Simulation summary

According to r2SCAN, Na₄MoO₅ (P1̄, #2) has a formation energy from the elements of -2.06 eV atom⁻¹.
According to PBEsol, BaThCuZnSi₂ (P3m1, #156) has a formation energy from the elements of -0.51 eV atom⁻¹.
At the r2SCAN level, AgPdTeO₆ (P3̄1c, #163) shows a formation energy from the elements of -0.64 eV atom⁻¹.
According to r2SCAN+U, FeAl₁₀Mo₉O₃₀ (P1, #1) has a formation energy from the elements of -2.56 eV atom⁻¹.
At the r2SCAN level, Ti₃Pt₂C₂ (P3̄m1, #164) shows a formation energy from the elements of -0.83 eV atom⁻¹.
Experimentally, VO2 (distorted TiO2 type, P21/c) has a formation enthalpy of -718 kJ/mol. According to r2SCAN, paramontroseite vanadium dioxide (Pnma, #62) has a formation energy from the elements of -2.56 eV atom⁻¹.
At the r2SCAN level, Y₃Cu₆Sn₅ (Immm, #71) shows a formation energy from the elements of -0.43 eV atom⁻¹.
According to r2SCAN+U, LaBiMg17O20 (P21/m) has a formation energy from the elements of -2.95 eV atom⁻¹.